At the r2SCAN+rVV10 level, the etch step (*Si)SiCl3 + Cl(g) → *Si• + SiCl4(g) (Cl• breaking the last Si-Si back bond; once the site has reacted with 2 HCl) on Si(100)-(2×1), with one H on each dimer atom (1.18 nm² cell) (remark: its electronic state is in doubt; the saddle covers only a later part of the step) shows a Si-Cl distance at the transition state (a bond that the reaction forms) of 2.08 Å, a Si-Si distance at the transition state (a bond that the reaction breaks) of 2.73 Å and a lower bound on the transition state's imaginary frequency of 70 cm-1.